According to r2SCAN meta-GGA, rutile GeO2 (P42/mnm) with Hf on 6.25% of the Ge sites (2.2×10²¹ cm⁻³) (periodic array of neutral dopants, at the undoped r2SCAN lattice, site symmetry mmm) (remark: not checked against measurements) has a mean NN distance dNN of Hf of 2.014 Å, a smallest first-neighbour distance around hafnium of 2.010 Å, a d_max(Hf–NN) of 2.022 Å, an off-centre displacement of hafnium of 0.00 Å and a mean nearest-neighbour distance at the substitution site in the pristine host of 1.888 Å.